First-principles data

Q: What does r2SCAN meta-GGA give for tetragonal cesium copper tribromide in I4/mmm, No. 139 (uniaxial ε_[001] = +2.4%, ε_⊥ = 0)?
A: The strain energy is 1.263 meV per atom and the uniaxial stress σ (positive in tension) is 0.587 GPa.